{"compound": "LaScAg2Cd2P4", "space_group": "P3m1", "system": "2 + 2 superlattice", "method": "PBEsol", "formation energy per atom [eV/atom]": -0.6}
{"compound": "K2AlInSb2", "space_group": "P21/m", "system": "4 + 4 superlattice", "method": "PET-OMAD-S (machine-learned potential)", "formation energy per atom [eV/atom]": -0.3}